Calculated properties

Calculations on the reaction Hf(NMe2)4 → HfC8H24N4(H)* (in which the surface's O-H bond parts, with what it took from the surface in brackets; Hf(NMe2)4 = tetrakis(dimethylamido)hafnium) at a full inhibitor layer of hexamethyldisilazane (bound by SiMe3(NHSiMe3) + H* → SiC3H9* + SiC3H11N; 2.5 per nm²) on amorphous HfO₂ with 6.7 OH/nm² (in-plane cell area 1.19 nm²) with r²SCAN+rVV10 (remark: one patch of a glass that a learned potential made) yield a reacting N-H distance at the transition state of 1.32 Å and a reacting O-H distance at the transition state of 1.21 Å.